First-principles data

crystal	system	method	remark	abs. face-to-face vacuum-level offset [eV]
free-standing (-111) slab of monoclinic (P21/c) HfO2 with 5 cation layers	1 H2O adsorbed on each surface per 44 Å² cell	r²SCAN on r²SCAN+rVV10 geometries	not checked against measurements; sensitive to the arrangement of H	0.00
free-standing (010) slab of monoclinic (P21/c) ZrO2 with 6 cation layers	2 HF adsorbed on each surface per 27 Å² cell	PBEsol on r²SCAN+rVV10 geometries	not checked against measurements; sensitive to the arrangement of H	0.00
t-Hf0.5Zr0.5O2 (001) slab in vacuum (P42/nmc, 6 cation layers)	indices in the a, b, c = 3.6, 3.6, 5.2 Å setting, Hf/Zr alternating plane by plane, after adsorption of 1 HF per side per 26 Å² cell	HSE06 on r²SCAN+rVV10 geometries	not checked against measurements; the film left that phase as it relaxed, and what it became depends on the search; sensitive to the arrangement of H	0.00